DFT results

compound	system	functional	remark	result
surface obtained by adding 8.4 O atoms per nm² to the bare (100) face of TiN	recoil ejection of O from the surface, PKA: outermost O with 2 O–Ti bonds to the surface, direction: outward normal, cell: 0.71 nm², temperature: 0 K	RPBE on r2SCAN geometries	not checked against measurements	frozen-atom removal energy (to take neutral O far away with every atom frozen) 8.14 eV
initially clean Al(100) with 0.8 O atoms added per nm²	recoil ejection of O from the surface, PKA: outermost O with 3 O–Al bonds to the surface, direction: outward normal, cell: 1.27 nm², temperature: 0 K	r²SCAN	this method missed its lab check on differences between elements' cohesive energies	frozen-atom removal energy (to take neutral O far away with every atom frozen) 7.44 eV
4H-SiC(0001) with one H on each top Si atom	recoil ejection of SiH from the surface, kick 50° from the outward normal at a random open azimuth to the group SiH as a whole, which has 3 Si-C bonds to the surface and whose Si lies 1.49 Å below the highest atom, 0.98 nm² cell at 0 K	r2SCAN+rVV10 on r2SCAN geometries	not checked against measurements	frozen-atom removal energy (to take neutral SiH far away with every atom frozen) 10.50 eV
rearranged form of α-cristobalite SiO2(101) with NH2	recoil ejection of Si(NH2) from the surface, kick along the outward normal to the group Si(NH2) as a whole, which has 3 Si-O bonds to the surface and whose Si lies 2.35 Å below the highest atom, 1.63 nm² cell at 0 K	r2SCAN+rVV10 on r2SCAN geometries	not checked against measurements	frozen-atom removal energy (to take neutral Si(NH2) far away with every atom frozen) 16.00 eV
F-for-OH exchanged (5.4 nm⁻²) reconstructed amorphous Al2O3 with OH	recoil ejection of AlF from the surface, outward normal kick, whole AlF moiety, anchored by 2 Al-O and 2 Al-F bonds, Al 1.39 Å below the highest atom, 1.11 nm² cell, 0 K	RPBE on r2SCAN geometries	not checked against measurements; a learned potential made the glass	frozen-atom removal energy (to take neutral AlF far away with every atom frozen) 10.47 eV
initially bare Mo(110), then modified (added H: 7.2 per nm²)	recoil ejection of Mo from the surface, kick along the outward normal to the Mo atom, which has 10 Mo-Mo and 2 Mo-H bonds to the surface and lies 1.11 Å below the highest atom, 0.84 nm² cell at 0 K	PBEsol on r2SCAN geometries	the same calculation in r2SCAN missed its lab check on differences between elements' cohesive energies	frozen-atom removal energy (to take neutral Mo far away with every atom frozen) 9.27 eV
surface obtained by adding 1.5 Cl atoms per nm² to the bare (110) face of GaAs	recoil ejection of GaCl from the surface, center-of-mass impulse on GaCl along the outward normal, with its Ga atom 1.79 Å below the highest atom and 3 Ga-As bonds to the substrate, cell area 1.35 nm², T = 0 K	PBEsol on r2SCAN geometries	not checked against measurements	frozen-atom removal energy (to take neutral GaCl far away with every atom frozen) 3.58 eV
initially clean Ru(0001) with 5.3 O atoms added per nm²	recoil ejection of Ru from the surface, kick along the outward normal to Ru, 9 Ru-Ru and 2 Ru-O bonds to the surface, 1.21 Å below the highest atom, 0.76 nm² cell at 0 K	RPBE on r2SCAN geometries	the same calculation in r2SCAN missed its lab check on differences between elements' cohesive energies	frozen-atom removal energy (to take neutral Ru far away with every atom frozen) 7.84 eV
initially bare Cu(111), then modified (added F: 9.1 per nm²)	recoil ejection of Cu from the surface, kick along the outward normal to the Cu atom, which has 9 Cu-Cu and 2 Cu-F bonds to the surface and lies 1.33 Å below the highest atom, 0.66 nm² cell at 0 K	PBEsol on r2SCAN geometries	the same calculation in r2SCAN missed its lab check on differences between elements' cohesive energies	frozen-atom removal energy (to take neutral Cu far away with every atom frozen) 4.80 eV
MgO(100) slab, bare before O was replaced by 2 F at 5.7 per nm²	recoil ejection of MgF from the surface, MgF with its bridging ligands kicked collectively along the outward normal, 1 Mg–O + 3 Mg–F + 2 F–Mg bonds to the surface, Mg depth 0.16 Å below the top atom, cell area 1.41 nm², 0 K	r²SCAN	not checked against measurements	frozen-atom removal energy (to take neutral MgF far away with every atom frozen) 10.09 eV
bare GaN(10-10) surface	recoil ejection of Ga from the surface, Ga atom 0.82 Å below the topmost atom, with 4 Ga-N bonds to the surface, recoil along the outward surface normal, 0.99 nm² cell, 0 K	RPBE on r2SCAN geometries	not checked against measurements	frozen-atom removal energy (to take neutral Ga far away with every atom frozen) 9.22 eV
H-passivated Si(110) (initially one H per top-layer Si) with HCl added at a coverage of 2.4 nm⁻²	recoil ejection of H from the surface, T = 0 K, cell area A = 1.25 nm², outward recoil ⊥ surface, outermost H bound to 1 surface Si	RPBE on r2SCAN geometries	the same calculation in r2SCAN missed its lab check on differences between elements' cohesive energies	frozen-atom removal energy (to take neutral H far away with every atom frozen) 3.56 eV
Ge(100)-(2×1), with one Cl on each dimer atom	recoil ejection of GeCl from the surface, kick 25° from the outward normal at a random open azimuth to the group GeCl as a whole, which has 3 Ge-Ge bonds to the surface and whose Ge lies 2.03 Å below the highest atom, 1.28 nm² cell at 0 K	PBEsol on r2SCAN geometries	the same calculation in r2SCAN missed its lab check on differences between elements' cohesive energies	frozen-atom removal energy (to take neutral GeCl far away with every atom frozen) 4.69 eV
a-HfO2 with each replaced O exchanged for 2 Cl, 2.5 per nm², starting from the bare surface	recoil ejection of HfCl4 from the surface, kick along the outward normal to the entire HfCl4 group with the ligands it shares with neighbours, 2 Hf–O and 4 Cl–Hf surface bonds, Hf 2.38 Å beneath the top atom, cell area 1.19 nm², 0 K	r2SCAN+rVV10 on r2SCAN geometries	not checked against measurements; a learned potential made the glass	frozen-atom removal energy (to take neutral HfCl4 far away with every atom frozen) 14.83 eV
bare NbN(100) surface	recoil ejection of Nb from the surface, Nb atom 0.35 Å below the topmost atom, with 5 Nb-N bonds to the surface, recoil along the outward surface normal, 0.78 nm² cell, 0 K	r²SCAN	not checked against measurements	frozen-atom removal energy (to take neutral Nb far away with every atom frozen) 8.85 eV
bare anatase TiO2(101)	recoil ejection of O from the surface, kicked atom O, the highest in the slab, with 2 O-Ti bonds to the surface, launched at 25° to the outward surface normal, azimuth random among open directions, cell area 1.16 nm², 0 K	PBEsol on r2SCAN geometries	not checked against measurements	frozen-atom removal energy (to take neutral O far away with every atom frozen) 8.99 eV
Si3N4(10-10) (β phase, NH2 coverage: 4.5 nm⁻², NH coverage: 4.5 nm⁻²)	recoil ejection of N from the surface, N atom 2.70 Å below the topmost atom, with 3 N-Si bonds to the surface, recoil along the outward surface normal, 1.32 nm² cell, 0 K	HSE06 on r2SCAN geometries	not checked against measurements	frozen-atom removal energy (to take neutral N far away with every atom frozen) 11.20 eV
Ir(111) without adsorbates	recoil ejection of Ir from the surface, 0 K, 0.76 nm² cell, outermost Ir kicked outward along the normal, 9 Ir-Ir bonds to the surface	RPBE on r2SCAN geometries	the same calculation in r2SCAN missed its lab check on differences between elements' cohesive energies	frozen-atom removal energy (to take neutral Ir far away with every atom frozen) 8.05 eV
initially bare cubic TaN(100), then modified (N replaced by 3 F: 2.6 per nm²)	recoil ejection of F from the surface, kick along the outward normal to the F atom, which has 1 F-Ta bond to the surface and is outermost, 0.77 nm² cell at 0 K	RPBE on r2SCAN geometries	not checked against measurements	frozen-atom removal energy (to take neutral F far away with every atom frozen) 5.76 eV
Si0.5Ge0.5(100)-(2×1) with one H per dimer atom plus 6.5 additional O per nm²	recoil ejection of SiO from the surface, SiO with its bridging ligands kicked collectively along the outward normal, 1 Si–Ge + 2 Si–O + 1 O–Si bonds to the surface, Si depth 2.45 Å below the top atom, cell area 1.22 nm², 0 K	r2SCAN+rVV10 on r2SCAN geometries	not checked against measurements	frozen-atom removal energy (to take neutral SiO far away with every atom frozen) 12.65 eV
monolayer of MoS2, then modified (added F: 1.4 per nm²)	recoil ejection of F from the surface, kick along the outward normal to the F atom, which has 1 F-S bond to the surface and is outermost, 1.40 nm² cell at 0 K	PBEsol on r2SCAN geometries	not checked against measurements	frozen-atom removal energy (to take neutral F far away with every atom frozen) 3.03 eV
initially clean W(110) with 7.1 H atoms added per nm²	recoil ejection of WH from the surface, WH with its shared ligands kicked outward normal to the surface, its W bonded to 10 surface W and 2 surface H atoms, its H atoms making 2 bonds to surface W, W 1.07 Å under the uppermost atom, 0.85 nm², 0 K	r2SCAN+rVV10 on r2SCAN geometries	the same calculation in r2SCAN missed its lab check on differences between elements' cohesive energies	frozen-atom removal energy (to take neutral WH far away with every atom frozen) 10.97 eV
Ni(110) without adsorbates	recoil ejection of Ni from the surface, 0 K, 0.68 nm² cell, outermost Ni kicked outward along the normal, 7 Ni-Ni bonds to the surface	RPBE on r2SCAN geometries	the same calculation in r2SCAN missed its lab check on differences between elements' cohesive energies	frozen-atom removal energy (to take neutral Ni far away with every atom frozen) 4.43 eV
surface-fluorinated monoclinic ZrO2(-111) (F areal density 18.0 nm⁻²)	recoil ejection of O from the surface, kicked atom O (3 O-Zr bonds to the surface, height 1.89 Å below the highest atom), launched at 50° to the outward surface normal, azimuth random among open directions, cell area 1.33 nm², 0 K	RPBE on r2SCAN geometries	not checked against measurements	frozen-atom removal energy (to take neutral O far away with every atom frozen) 8.74 eV